Calculated properties

Formula, Space group, System, Functional, Defect formation energy [eV]
trigonal ordered Ba0.5Sr0.5Al2O4, P-31m, "neutral Ba interstitial, 42 atoms per supercell, pure elements as reference", DFT (r2SCAN), 5.98